Q: What does HSE06 on r2SCAN geometries give for an O atom (bonded to 2 In, 1 Ga and 1 Zn; 3.75 Å from the defect) at an O vacancy holding one H (charge +1; as H on metal; the missing O was bonded to 1 In and 3 Ga; nearest metals Ga at 2.0 Å, Ga at 2.3 Å, Ga at 2.4 Å, In at 2.5 Å and Ga at 3.7 Å) in amorphous form of InGaZnO4 (remark: such values missed their lab check; a learned potential made the glass; the sign means little, as η is near 1)?
A: The quadrupole coupling C_Q of ¹⁷O is 2.67 MHz.